First-principles data

Ti<sub>2</sub>SSe<sub>2</sub>Te (No. 156), +1.5% (0001) biaxial strain by rev-vdW-DF2 => unit-cell parameter a 3.535 Å, c lattice constant 12.83 Å, density 4.946 g/cm³, average nearest-neighbor distance 2.574 Å, minimum first-shell distance around Te 2.816 Å, longest Te bond length in the first coordination shell 2.816 Å
Y3NbO7 (Cmmm), at 10 GPa by r2SCAN meta-GGA => unit-cell parameter a 7.169 Å, b 10.30 Å, c lattice constant 3.783 Å, density 5.605 g/cm³, average nearest-neighbor distance 2.060 Å, minimum first-shell distance around Nb 1.891 Å
K<sub>5</sub>NBr<sub>2</sub> (No. 123), external pressure of 1 GPa by DFT (PBE) => unit-cell parameter a 4.730 Å, c lattice constant 11.53 Å, density 2.378 g/cm³, average nearest-neighbor distance 3.091 Å, minimum first-shell distance around K 2.851 Å, longest K bond length in the first coordination shell 3.811 Å
SrSnCrNbO<sub>6</sub> (No. 216) by DFT (PBE) (remark: not the ground state) => unit-cell parameter a 7.943 Å, density 5.927 g/cm³, average nearest-neighbor distance 2.147 Å
WMoS<sub>3</sub>Se (No. 156), -3% uniaxial deformation along [1-100] by PBE+D3(BJ) => unit-cell parameter a 3.116 Å, c lattice constant 24.64 Å, density 7.159 g/cm³, average nearest-neighbor distance 2.403 Å, minimum first-shell distance around W 2.384 Å, longest W bond length in the first coordination shell 2.528 Å
PtCuSn<sub>2</sub> (No. 164) by DFT (PBEsol) => unit-cell parameter a 4.128 Å, c lattice constant 5.210 Å, density 10.71 g/cm³, average nearest-neighbor distance 2.658 Å, minimum first-shell distance around Cu 2.605 Å, longest Cu bond length in the first coordination shell 2.711 Å
TaTiCSn (No. 25), external pressure of 10 GPa by DFT (PBE) => unit-cell parameter a 2.961 Å, b 3.047 Å, c lattice constant 7.545 Å, density 8.769 g/cm³, average nearest-neighbor distance 2.206 Å, mean Ti-site bond distance (CN = 2) 1.943 Å
Na<sub>4</sub>AgF<sub>3</sub>Br<sub>2</sub> (No. 71), -2% uniaxial deformation along [010] by DFT (PBEsol) => unit-cell parameter a 3.604 Å, b 5.359 Å, c lattice constant 18.66 Å, density 3.838 g/cm³, average nearest-neighbor distance 2.447 Å, minimum first-shell distance around Br 2.717 Å
ScSi<sub>2</sub>NbO<sub>8</sub> (No. 119), +1.2% (001) biaxial strain by DFT (PBE) => unit-cell parameter a 6.629 Å, c lattice constant 5.924 Å, density 4.109 g/cm³, average nearest-neighbor distance 1.727 Å, minimum first-shell distance around Nb 2.087 Å, longest Nb bond length in the first coordination shell 2.184 Å
PbSn<sub>4</sub>S<sub>5</sub> (No. 139), +1% uniaxial deformation along [001] by DFT (PBEsol) => unit-cell parameter a 4.078 Å, c lattice constant 29.16 Å, density 5.770 g/cm³, average nearest-neighbor distance 2.855 Å, minimum first-shell distance around S 2.840 Å, longest S bond length in the first coordination shell 2.992 Å; vs experiment: unstrained PbSn4S5 (montesite): density = 5.66 g/cm³ (natural, massive; species status uncertain)
GaAl2BN4 (P3m1) by DFT (PBE) => unit-cell parameter a 3.032 Å, c lattice constant 9.838 Å, density 4.040 g/cm³, average nearest-neighbor distance 1.782 Å
FeNiAsCl (No. 25) by rev-vdW-DF2 (remark: not the ground state) => unit-cell parameter a 3.486 Å, b 3.530 Å, c lattice constant 5.804 Å, density 5.231 g/cm³, average nearest-neighbor distance 2.357 Å
WMoTe<sub>4</sub> (No. 31) by PBE+D3(BJ) => unit-cell parameter a 3.484 Å, b 6.295 Å, c lattice constant 13.39 Å, density 8.934 g/cm³, average nearest-neighbor distance 2.737 Å, minimum first-shell distance around Mo 2.713 Å
Zn<sub>2</sub>Sc<sub>3</sub>AlO<sub>8</sub> (No. 166), +1% (0001) biaxial strain by DFT (PBEsol) => unit-cell parameter a 6.162 Å, c lattice constant 14.53 Å, density 4.386 g/cm³, average nearest-neighbor distance 1.991 Å, minimum first-shell distance around Al 1.972 Å, longest Al bond length in the first coordination shell 1.972 Å
BiTiO<sub>3</sub> (No. 221) by r2SCAN meta-GGA => unit-cell parameter a 3.943 Å, density 8.259 g/cm³, average nearest-neighbor distance 2.135 Å, minimum first-shell distance around Bi 2.788 Å, longest Bi bond length in the first coordination shell 2.788 Å
V<sub>2</sub>SiO<sub>5</sub> (No. 36) by PBE+U => unit-cell parameter a 14.16 Å, b 4.827 Å, c lattice constant 5.162 Å
ZrS2 (P-3m1), -0.5% biaxial strain in the (0001) plane by PBE+D3(BJ) => unit-cell parameter a 3.615 Å, c lattice constant 5.728 Å, density 3.978 g/cm³, average nearest-neighbor distance 2.553 Å, minimum first-shell distance around Zr 2.553 Å, longest Zr bond length in the first coordination shell 2.553 Å; vs experiment: unstrained ZrS2 (C6 (CdI2 type), P-3m1): density = 3.87 g/cm³ (298 K); unstrained ZrS2 (octahedral coordination, P-3m1): a = 3.662, c = 5.813 Å
LiBiTeO<sub>6</sub> (No. 74), +1.5% (001) biaxial strain by r2SCAN meta-GGA => unit-cell parameter a 7.390 Å, b 7.450 Å, c lattice constant 10.27 Å, density 5.164 g/cm³, average nearest-neighbor distance 2.015 Å, minimum first-shell distance around O 1.912 Å
WTi3Si4 (Pm) by DFT (PBE) => unit-cell parameter a 4.960 Å, b 3.683 Å, c lattice constant 6.416 Å, density 6.231 g/cm³, average nearest-neighbor distance 2.475 Å, conventional unit cell angle β 90.64 °
InGaSeTe (No. 8), -0.75% (100) biaxial strain by PBE+D3(BJ) => unit-cell parameter a 16.87 Å, b 4.026 Å, c lattice constant 6.910 Å, density 5.567 g/cm³, average nearest-neighbor distance 2.613 Å, minimum first-shell distance around Se 2.512 Å
HfWSbP (Imm2), +2.4% biaxial strain in the (001) plane by DFT (PBE) => unit-cell parameter a 3.506 Å, b 3.741 Å, c lattice constant 11.80 Å, density 11.05 g/cm³, average nearest-neighbor distance 2.613 Å, minimum first-shell distance around Sb 2.799 Å
Pd<sub>2</sub>GeSi (No. 31) by DFT (PBEsol) => unit-cell parameter a 3.461 Å, b 5.700 Å, c lattice constant 6.157 Å, density 8.573 g/cm³, average nearest-neighbor distance 2.463 Å
Sn<sub>3</sub>Si<sub>4</sub>Ge<sub>7</sub> (No. 160), -0.8% (0001) biaxial strain by DFT (PBE) => unit-cell parameter a 4.111 Å, c lattice constant 71.42 Å, density 4.655 g/cm³, average nearest-neighbor distance 2.490 Å, minimum first-shell distance around Si 2.412 Å, longest Si bond length in the first coordination shell 2.489 Å
Si2GeO6 (C222), at 10 GPa by r2SCAN meta-GGA => unit-cell parameter a 5.012 Å, b 8.572 Å, c lattice constant 5.632 Å, density 3.085 g/cm³, average nearest-neighbor distance 1.599 Å, minimum first-shell distance around Si 1.581 Å